Simulation summary

the aqueous oxidation of the Si-H bond of Si(GeH3)2(OH)-H (a cluster model of SiGe) by peracetic acid, 3 further explicit waters, etchant at 1 mol/L, an alternative to the lowest path found, one-step oxidation
functional: LC-ωPBE-D3(BJ)/SMD//B3LYP-D4
remark: this method missed its lab check
Gibbs energy barrier at 25 °C (largest rise from the reactants or any minimum reached first): 146.9 kJ/mol

InGaZnO4 (R3m) with Zr on 25% of the In sites (3.1×10²¹ cm⁻³), crystal with Ga and Zn in separate layers, periodic array of neutral dopants, at the undoped r2SCAN lattice, no spin-orbit coupling
functional: DFT (r2SCAN)
remark: not checked against measurements
mean energy of the Zr d level in the conduction band (above the valence band edge): 4.74 eV
bottom of the Zr d level in the conduction band (above the valence band edge): 4.11 eV
top of the Zr d level in the conduction band (above the valence band edge): 5.70 eV
filling of the Zr d level in the conduction band: 0.0 %
share on Zr of the Zr d level in the conduction band: 59 %

HfBr4 adsorbed on bare W(110), coverage 0.88 per nm², intact
functional: rev-vdW-DF2
remark: at best metastable, as a reacted form is lower in r2SCAN+rVV10
shortest bond from adsorbate Hf to surface W: 2.55 Å

PdGa$_5$ (I4/mcm), r2SCAN lattice parameters and atomic positions
functional: r²SCAN + Boltzmann transport with a constant mean free path
remark: this method missed its lab check; the bands' parts of the mean Hall coefficient nearly cancel, so unequal scattering could change even its sign; so anisotropic that a polycrystal's value can lie far from the mean
apparent carrier density from the size of the mean Hall coefficient at 295 K: 2.58 ×10²² cm⁻³
Hall mobility at 295 K per nm of mean free path: 1.29 cm²/(V s)

carbon (Fd-3m), substitutional fluorine, most favourable atomic arrangement for each defect charge
functional: hybrid DFT (HSE06)
relaxation volume (charge +1, Fermi level at the valence band top): 6.2 Å³
relaxation volume (charge +1, Fermi level at the conduction band bottom): 7.0 Å³
slope of the formation energy with tensile biaxial strain in the (001) plane (charge +1, Fermi level at the valence band top, minimum over orientations): -338 meV/%
slope of the formation energy with tensile biaxial strain in the (001) plane (charge +1, Fermi level at the valence band top, maximum over orientations): -279 meV/%
slope of the formation energy with tensile strain under uniaxial stress along [110] (charge +1, Fermi level at the valence band top, minimum over orientations): -183 meV/%
slope of the formation energy with tensile strain under uniaxial stress along [110] (charge +1, Fermi level at the valence band top, maximum over orientations): -129 meV/%

CH$_3$ on Mo(110)
functional: RPBE//rev-vdW-DF2
remark: the same calculation in rev-vdW-DF2 missed its lab check on binding energies
harmonic free energy of adsorption at 10 Pa (200 °C): -0.81 eV
harmonic free energy of adsorption at 10 Pa (300 °C): -0.56 eV
harmonic free energy of adsorption at 10 Pa (400 °C): -0.31 eV

a-Al$_2$O$_3$ functionalized with OH at 7.2 groups/nm², surface O atom (bonded to 3 Al, and to In of the adsorbate; 1.7 Å below the adsorbate-free surface's top heavy atom) beside reacted InMe3 (split into C2H6In (on O) and CH3 (on Al)), surface coverage 0.90 nm⁻²
functional: HSE06 ΔSCF on r²SCAN+rVV10 geometries
remark: its lab check passed, but had no case like this; one small patch, and a learned potential made the glass; the surface is metastable, as it has a lower form; other products may be lower
core-level O 1s binding energy (from the vacuum level of the adsorbate-free surface, calibrated to one measured line): 536.02 eV
core-level O 1s binding-energy shift (relative to the substrate's own line): 0.03 eV

interstitial H at the Σ5 (310)[001] symmetric tilt grain boundary in L12 Al3Sc, one solute atom per 1.06 nm²
functional: DFT (r2SCAN)
remark: not checked against measurements
Rice-Wang change in the work of separation per solute atom (negative if embrittling) (solute at its most stable site on either fracture surface): -0.46 eV
change in the work of separation per area (solute at its most stable site on either fracture surface): -0.07 J/m²
free-surface segregation energy from an interstitial site in bulk Al3Sc (negative if bound) (solute at its most stable site on either fracture surface): -1.20 eV

the gas-phase reaction ZnH(iPr) → ZnH2 + propene
functional: transition-state theory on r²SCAN-D4//PBE0-D3(BJ)
remark: not checked against measurements
log10 of the high-pressure rate constant in s⁻¹ (200 °C): -5.2
log10 of the high-pressure rate constant in s⁻¹ (300 °C): -2.0
log10 of the high-pressure rate constant in s⁻¹ (400 °C): 0.3

a fault with a vector of about [0.44 -0.38 0.5], which began as the Al-rich antiphase boundary on (2 1 0) with displacement vector 1/2[1 -1 1] in CsCl-type RhAl
functional: RPBE
remark: not checked against measurements; it slid to another displacement vector as it relaxed
antiphase boundary energy (at the chemical potential of elemental Al): 0.591 J/m²

acetone adsorbed on amorphous Si2N2O with 1.7 NH2, 3.4 OH and 3.4 NH per nm², coverage 0.85 per nm², intact
functional: r²SCAN+rVV10
remark: one small patch, and a learned potential made the glass; the surface is metastable, as it has a lower form
deformation energy of the surface: 3.13 eV
deformation energy of the adsorbate: 2.33 eV
interaction energy of the deformed adsorbate and surface: -6.53 eV
nonlocal dispersion term of the adsorption energy: -0.33 eV

Ge(100)-(2×1), with one H on each dimer atom, reaction Ge-H* + GeCl4 → Ge-Cl* + GeHCl3, 1.28 nm² cell
functional: r²SCAN+rVV10
remark: not checked against measurements
reaction energy (from the separated reactants to the adsorbed products): -0.60 eV
reaction energy (from the separated reactants to the separated products): -0.25 eV
desorption energy of the gaseous product: 0.34 eV

gas-phase dissociative ionization e⁻ + InMe(OEt) → In(OEt)⁺ + CH3 + 2 e⁻
functional: ωB97M-V//ωB97X-D3(BJ)
remark: not checked against measurements
thermochemical threshold energy at 0 K: 8.84 eV

gold (Fm-3m), shear plane (001), shear direction [100], remaining stresses zero
functional: DFT (r2SCAN)
strain energy (at 1.4% shear strain): 0.2 meV/atom
strain energy (at 3.5% shear strain): 1.6 meV/atom
strain energy (at 4.4% shear strain): 2.3 meV/atom
strain energy (at 5.2% shear strain): 3.2 meV/atom
strain energy (at 5.9% shear strain): 3.9 meV/atom
strain energy (at 6.5% shear strain): 4.4 meV/atom

CH$_2$CHC(O)CHCCHC(a) → CH$_2$CHCO(a) + CHCCHC(a) on the rhodium (111) surface
functional: r²SCAN+rVV10//rev-vdW-DF2
remark: the same calculation in rev-vdW-DF2 missed its lab check; the slab's lower magnetic state isn't used
activation barrier from the adsorbed reactant: 1.17 eV

single silver atom substituted into the iridium lattice 1.8 Å beneath the (100) face
functional: RPBE on rescaled rev-vdW-DF2 geometries
remark: the same calculation in rev-vdW-DF2 missed its lab check on pure metals; the real surface reconstructs, unlike this one
substitution energy (Ag taken from solid Ag, Ir returned to solid Ir): 1.80 eV
segregation energy (from the like site 3.8 Å deep, negative if this site is favored): 0.34 eV

Ca-doped polar orthorhombic HfO$_2$ (Pca2₁) with Ca on 3.12% of cation sites and charge-compensating vacancies on 1.56% of O sites, (111)-oriented film at +3% biaxial strain, single Hf$_{31}$CaO$_{63}$ special quasirandom structure
functional: r²SCAN+rVV10
density: 9.935 g/cm³
effective polar phonon frequency: 265 cm-1

cleavage of adsorbed CH$_2$NH$_2$ into adsorbed CH$_2$NH and one H adatom on the Si-terminated (021) face of TiSi$_2$ in the C49 structure (lattice constants ordered a < c < b)
functional: RPBE//rev-vdW-DF2
remark: the surface itself rearranges
activation barrier from the adsorbed reactant: 1.32 eV

an adatom of Ti on free-standing monolayer GaSe
functional: hybrid DFT (HSE06)
remark: such values missed their lab check
transition level above valence band (+2/+1): 0.50 eV
transition level below conduction band (+2/+1): 2.35 eV
transition level relative to the vacuum level (+2/+1): -5.82 eV

beta-gallium oxide, fluorine in an interstitial position, atoms exchanged with reservoirs of the pure elements
functional: r²SCAN with HSE06 band edges
remark: a lower state may be missing; not checked against measurements
formation energy with Fermi level in mid gap: 0.19 eV
most stable charge with Fermi level in mid gap: -1 e

Pca2₁ ZrO$_2$ with 6.25% Ce on the cation sites, single-domain (001) epitaxial film at -3% in-plane biaxial strain, single Zr$_{30}$Ce$_2$O$_{64}$ SQS, 1 ∥ long axis, 3 ∥ polarization defined relative to the fluorite phase
functional: DFT-PBEsol
remark: not checked against measurements
elastic constant C11: 438 GPa
elastic constant C22: 372 GPa
elastic constant C33: 405 GPa
elastic constant C23: 158 GPa
elastic constant C13: 150 GPa
elastic constant C12: 211 GPa

amorphous mixed oxide of indium, gallium and zinc in the atomic proportions 3:1:1, Zn atom (bonded to 5 O; 3.15 Å from the defect) at an O vacancy (charge 0; the missing O was bonded to 2 In and 2 Zn; nearest metals In at 1.8 Å, Zn at 2.0 Å, Zn at 2.1 Å, In at 2.4 Å and Zn at 3.2 Å)
functional: HSE06 on r²SCAN geometries
remark: such values missed their lab check; a learned potential made the glass
quadrupole coupling C_Q of ⁶⁷Zn: -26.0 MHz

first transition state in the aqueous cleavage of the Si-N bond of Si(NH2)2F-NHSiH3 (a cluster model of silicon nitride) by water, 4 further explicit waters, in pure water, associative path; at this point: Si-O forms
functional: ωB97M-V/SMD//B3LYP-D4
Si-N Wiberg bond order (bond to the leaving group): 0.78
intrinsic atomic orbital charge on the central Si: 1.83 e
intrinsic atomic orbital charge on the leaving N: -1.19 e
Si-O Wiberg bond order (forming bond): 0.14

gallium arsenide (F-43m), knocked-on arsenic atom, struck atom bonded to 4 Ga, 27.1 eV transferred, single event, 144 atoms per cell, 0 K, initial momentum ~3° off [110] and 33° off the direction to a bonded atom, As lying 4.0 Å downrange at a lateral offset of 0.2 Å
functional: r²SCAN molecular dynamics
kinetic energy of the struck atom (at 61.53 fs): 5.83 eV
kinetic energy of the struck atom (at 90.04 fs): 3.87 eV
kinetic energy of the struck atom (at 133.11 fs): 1.16 eV
kinetic energy of the struck atom (at 200.15 fs): 0.24 eV
kinetic energy of the struck atom (at 305.67 fs): 0.14 eV
kinetic energy of the struck atom (at 455.54 fs): 0.46 eV